r²SCAN gives fcc Al symmetric tilt Σ5 (310)/[001] GB with Mg solute (one solute atom per 1.01 nm²) (remark: not checked against measurements) a free surface segregation energy E_seg (bulk Al substitutional reference, as-cleaved solute site, exothermic negative) of -0.36 eV.